First-principles data

## amorphous phase of InGaZnO4 (3 K/ps quench), O atom (neighbours Ga at 1.81 Å (which has 4 O), In at 2.13 Å (6 O), In at 2.20 Å (5 O), In at 2.63 Å (5 O); 2.5 Å from the defect) at an O vacancy (charge 0; the missing O was bonded to 2 In and 1 Ga; nearest metals Ga at 1.5 Å, In at 1.8 Å, In at 2.4 Å, Zn at 3.2 Å and Zn at 3.2 Å), 1 eV broadening, energy scale calibrated to ZnO's measured peak
r2SCAN with half a core hole results
remark: not checked against measurements; a learned potential made the glass
σ_peak (O K-edge absorption, 1st of 4 peaks): 0.92 Mb
X-ray absorption cross-section σ at the 2nd of 4 O K-edge peaks: 0.89 Mb
σ_abs at the 3rd of 4 O K-edge peaks: 0.75 Mb
O K-edge XAS intensity at the top of peak 4 of 4 (as a cross section): 0.80 Mb